Q: What does DFT (r2SCAN) give for monoclinic CsPb$_{2}$RbSTe$_{2}$ (space group No. 8) (strained +1.8% in shear between [001] and [010])?
A: The calculated E$_{g}$ is 1.16 eV.